## pristine monoclinic HfO2(001), surface O atom (bonded to 2 Hf, and to Ru of the adsorbate; level with the adsorbate-free surface's top heavy atom) beside intact adsorbed Ru(EtCp)2, adsorbed at an areal density of 0.95/nm²
r2SCAN+rVV10 results
remark: the surface is metastable, as it has a lower form; partly dissociated, with a bond stretched by over 18%; a bond of the surface opens
shortest bond length O-Hf: 2.00 Å
longest bond length O-Hf: 2.09 Å
bond length O-Ru (to the adsorbate): 2.07 Å